Q: What does HSE06 on r²SCAN+rVV10 geometries give for an unsupported (010) nanosheet comprising 6 cationic layers of m-ZrO2 (P21/c) (both in-plane lattice parameters strained by +3%, bare faces) (remark: this method missed its lab check; the k-mesh can miss a band edge)?
A: The bulk-referenced ionization potential (average of the two surfaces) is 8.84 eV.

Task: estimate the r²SCAN+rVV10 result for a T-phase (P42/nmc) HfO2 (110) film with 4 layers of metal ions and vacuum on both sides (indexed with a = 3.6 Å, b = 3.6 Å, c = 5.2 Å, coverage of 2 H2O per 26 Å² on each surface) (remark: not checked against measurements; sensitive to the arrangement of H; the k-mesh can miss a band edge).
Answer: mean IE of the two faces 5.87 eV, EA (average of both surfaces) 0.70 eV and computed bandgap (counting any surface states) 5.2 eV

Task: estimate the one-shot HSE06 on r²SCAN+rVV10 orbitals and geometries result for a free-standing (101) film of 8 cation layers cut from polar orthorhombic (Pca21) Hf0.5Zr0.5O2 (polar axis c, Hf and Zr in alternate planes, with 2 × (O replaced by 2 F) on each face per 37 Å² cell) (remark: this method missed its lab check; it may have no barrier to the lower form; only metastable; the k-mesh can miss a band edge).
Answer: ionization energy from the bulk VBM at the positive polar surface 8.70 eV and ionisation potential from the bulk valence band maximum at the negatively polarised face 10.51 eV